[r2SCAN meta-GGA] Ir2GaB2 [I4/mmm] (remark: elastically unstable): density = 13.8 g/cm³
[r2SCAN+rVV10] Rb₃Ca₂NpS₆ [No. 12]: density = 3.87 g/cm³